Calculations on Fe8TaHf3 (space group P3m1, trigonal) with DFT-PBE yield a formation enthalpy of -0.29 eV per atom.

With MACE-MPA-0 (machine-learned potential), we obtain for FeVN2Cl2 (space group P-6m2) (remark: doubtful: it includes the strain energy of another functional's geometry) a formation enthalpy of -0.29 eV per atom.

With DFT-r2SCAN, we obtain for AuSbO2 (space group R-3m, rhombohedral) (remark: doubtful: it includes the strain energy of another functional's geometry) a formation enthalpy of -0.32 eV per atom.

Calculations on RhCoNi2 (space group C2/m) with SevenNet-l3i5 (machine-learned potential) yield a formation enthalpy of 0.07 eV per atom.

With rSCAN, we obtain for Ga2CS (space group P3m1, trigonal) a formation enthalpy of -0.15 eV per atom.

With DFT-PBE, we obtain for LiGaSTe (space group Aem2) a formation enthalpy of -0.78 eV per atom.

With DFT-PBEsol, we obtain for Ga2PdLi (space group Fm-3m, cubic) a formation enthalpy of -0.56 eV per atom.

Calculations on VMoP2 (space group Imm2, orthorhombic) with DFT-PBEsol yield a formation enthalpy of -0.83 eV per atom.

With PW91, we obtain for ScAgGe2O6 (space group R-3, rhombohedral) (remark: doubtful: it includes the strain energy of another functional's geometry) a formation enthalpy of -1.82 eV per atom.

Calculations on RuLaSr2O6 (space group R-3, rhombohedral) with MACE-MPA-0 (machine-learned potential) yield a formation enthalpy of -2.52 eV per atom.

Calculations on AlInGe (space group P63/mmc, hexagonal) with DFT-PBEsol yield a formation enthalpy of 0.16 eV per atom.

Calculations on SnTiS3Se (space group P3m1, trigonal) with PBE+D3(BJ) yield a formation enthalpy of -0.88 eV per atom.